a free-standing (111) film of 5 cation layers cut from monoclinic (P21/c) Hf0.5Zr0.5O2, Hf and Zr in alternate planes, with 2 H2O taken up on each face per 49 Å² cell; r2SCAN+rVV10 (remark: not checked against measurements; sensitive to the arrangement of H); magnitude of the vacuum-level step across the film 0.04 eV; shift in bulk-based ionization potential from the bare-slab value (averaged over both surfaces) -0.42 eV
a free-standing (112) film of 8 cation layers cut from tetragonal (P42/nmc) HfO2, indexed on a 3.6 × 3.6 × 5.2 Å cell, with 4 H2O taken up on each face per 36 Å² cell; r2SCAN+rVV10 (remark: not checked against measurements; it may have no barrier to the lower form; some molecules are loosely bound and turn easily; sensitive to the arrangement of H; only metastable); magnitude of the vacuum-level step across the film 0.00 eV; shift in bulk-based ionization potential from the bare-slab value (averaged over both surfaces) 0.04 eV
free-standing ZrO2 slab (parent phase: polar orthorhombic Pca21, orientation: (110), cation layers: 8), polar axis c, with 1 HF taken up on each face per 37 Å² cell; PBEsol on r2SCAN+rVV10 geometries (remark: not checked against measurements; sensitive to the arrangement of H); magnitude of the vacuum-level step across the film 0.00 eV
a free-standing (110) film of 12 cation layers cut from anatase (I41/amd) TiO2, with 1 H2O taken up on each face per 25 Å² cell; r2SCAN+rVV10 (remark: not checked against measurements; sensitive to the arrangement of H); magnitude of the vacuum-level step across the film 0.00 eV; shift in bulk-based ionization potential from the bare-slab value (averaged over both surfaces) 0.58 eV